crystal  case  functional  remark  intensity-weighted mean harmonic frequency [cm-1]
α-cristobalite SiO₂(101) surface with 4.9 single silanol groups per nm²  band of the antisymmetric C-H stretch of CH3 bonded to Si (6 modes per cell) at the reacting site before the step O-SiMe3* + Si2Cl6 → O-Si(SiCl3)Cl2* + SiMe3Cl (earlier: SiMe3(NMe2) binds at O-H and loses NMe2 as HNMe2; SiCl3 = trichlorosilyl), computational cell 1.6 nm² in area  rev-vdW-DF2  such values missed their lab check in r2SCAN+rVV10  3010